| compound | symmetry | case | expt. | method | remark | result |
|---|---|---|---|---|---|---|
| B1 InN | - | on the lattice of ScN | unstrained InN (wurtzite, P63mc): Debye temperature = 660 K (calorimetric, calorimetry) | DFT-PBE | - | Poisson's ratio ν_H in the Hill approximation 0.293; v_L (polycrystal) 7.199 km/s; polycrystalline transverse sound velocity 3.893 km/s; Debye temperature from elastic wave velocities 573.2 K |
| CuGa5S8 | No. 111 | - | - | PBE+D3(BJ) | doubtful: it includes the strain energy of another functional's geometry | ΔE_f -0.75 eV per atom |
| WMoS3Se | No. 156 | - | - | rev-vdW-DF2 | - | calculated E_gap 0.73 eV |
| Li2NbBiO6 | No. 146 | R3 order with 50% unlike pairs | - | SCAN | doubtful: it includes the strain energy of another functional's geometry | relative energy taking the R3 atomic ordering with 46% unlike-species pairs as zero 86.42 meV/atom |
| Zn2GeSiN4 | No. 4 | - | - | optB88-vdW | - | CBM effective mass 0.28 m_e |
| HfTiCo3GeSi3 | No. 6 | +2.25% shear strain between [010] and [001] | - | WC | - | electronic DOS in a window of about ±0.2 eV centered on the Fermi energy 0.685 states/eV per atom |
| wurtzite AlN | P63mc | - | band gap = 6.2 eV (wurtzite, 300 K, direct) | HSEsol | - | calculated lowest direct band-gap energy E_dir 5.508 eV |
| InNbO4 | No. 115 | - | - | DFT-PBEsol | - | lowest optical phonon frequency at Γ (imaginary shown as negative) -58.63 cm-1; average ε_∞ 6.601 |
| TiMoN2 | No. 123 | - | - | PET-OMat-S (machine-learned potential) | without LO-TO splitting | highest phonon wavenumber at q = 0 (without LO–TO splitting) 457 cm-1 |
| SrSc2ZrO6 | No. 155 | - | - | AM05 | - | calculated lowest direct band-gap energy E_dir 3.151 eV |
| rock-salt MgS | No. 225 | - | - | RPBE | - | calculated E_gap 2.97 eV |
| HfZr2N3 | No. 12 | - | - | DFT (LDA) | - | electronic DOS in a window of about ±0.4 eV centered on the Fermi energy 0.320 states/eV per atom |
| Hf6C5 | C2/m | +0.8% biaxial strain in the (001) plane | - | DFT (LDA) | - | volume 13.2 Å3/atom |
| Cr4S3Se3 | R3 | - | - | DFT-PBEsol | doubtful: the gap is so narrow that the bands may be inverted | CBM effective mass 0.28 m_e |
| Y3GaN4 | No. 156 | at 8 GPa | - | GW (G0W0 from PBE) | - | calculated lowest direct band-gap energy E_dir 1.435 eV |
| monoclinic InSe | - | - | InSe (rhombohedral, R3m): smallest direct gap = 1.35 eV | GW (G0W0 from PBE) | - | calculated lowest direct band-gap energy E_dir 1.520 eV |